First-principles data

Within LAK on r2SCAN geometries, an O atom (bonded to 3 Ga; 2.36 Å from the defect) at an O vacancy (charge +2; the missing O was bonded to 3 Ga; nearest metals Ga at 2.1 Å, Ga at 2.2 Å, Ga at 3.0 Å, Ga at 3.1 Å and Ga at 3.3 Å) in amorphous Ga2O3 (a-Ga2O3) (remark: such values missed their lab check; a learned potential made the glass) is found to have a ¹⁷O quadrupole coupling constant (C_Q) of 5.30 MHz. The Ge_Al-Zr_Al complex in α-alumina [#167] (charge +1, spin 1/2, about C3 symmetry, nucleus: O with 4 Al at 1.86 to 1.98 Å, 4.89 Å from the atom with the most spin, mean of 3 alike) was studied in hybrid DFT (HSE06) (remark: this charge is never the stable one), where its principal component of A(¹⁷O) with the smallest absolute value equals -2.55 MHz, its ¹⁷O A-tensor eigenvalue of intermediate magnitude equals -2.59 MHz, its largest-magnitude principal value of the ¹⁷O hyperfine tensor equals -5.17 MHz and its core contribution to the ¹⁷O Fermi contact term equals 0.57 MHz. Hf_Zr in a-Ni50Zr50 (averaged over sites) was studied in RPBE on r2SCAN geometries (remark: not checked against measurements; a learned potential made the glass; only 2 sites gave a value), where its substitutional formation energy referenced to bulk Hf and bulk Zr equals -0.03 eV. Ni on Al's site in wurtzite AlN [P63mc] (charge +1, spin 1, about C3v symmetry, nucleus: Ni with 4 N at 1.89 to 1.93 Å, part of the defect and with the most spin) was studied in r2SCAN on HSE06 geometries (remark: transition-metal guests' couplings missed their lab check; may be spin-contaminated; much of the isotropic part may be the PAW potential's error; the orbital term is left out, and may be large), where its isotropic component of the nickel-61 hyperfine tensor equals 44.8 MHz. Within optB88-vdW on rev-vdW-DF2 geometries, an ordered monolayer of the phosphonic acid C6H6F9O3P (R-PO(OH)2 → RPO3H* + ½ H2, R = 1H,1H,2H,2H-perfluorohexyl) on bare Ag(111) (3.47 molecules per nm², 1 per cell) (remark: this kind of calculation missed its lab check; such changes were mostly too negative; noisy by about 0.05 eV) is found to have a work-function modification Δϕ due to the coating of 1.22 eV. Within PW6B95-D3(BJ)//ωB97X-D3(BJ), the gas-phase protolysis Sb(N(CH3)2)3 + HI → Sb(N(CH3)2)2I + HN(CH3)2 is found to have an enthalpy of reaction at 298 K of -107.1 kJ mol⁻¹. Within DFT-PBEsol, Co at the Mo/TaN coincidence phase boundary, (110) plane of Mo against the N-terminated (0001) plane of WC-type TaN (1 solute per 1.05 nm², 15:14 surface unit cell match, twist angle 0.4°, TaN strain 1.4% and -0.7%) (remark: not checked against measurements; an idealized interface, with no sites tried inside the TaN) is found to have an impurity segregation energy from substitutional solution in bulk molybdenum, energetically most favourable site (negative if bound) of -0.45 eV. Within DFT (r2SCAN), an H atom (of a hydroxyl; nearest O at 0.972 and 2.00 Å; its O has Zn at 2.06 Å (which has 4 O), Zn at 2.07 Å (4 O), Zn at 2.12 Å (4 O)) at interstitial H (charge +1; as a hydroxyl; nearest metals Zn at 2.3 Å, Zn at 2.4 Å, Zn at 2.5 Å, Zn at 2.8 Å and In at 3.3 Å) in a-In-Zn-O (cation ratio In:Zn = 1:3) (remark: such values missed their lab check, which had only other elements; a learned potential made the glass; includes a lasting rearrangement of the glass) is found to have a C_Q(²H) of 0.281 MHz and a ηQ of 0.06.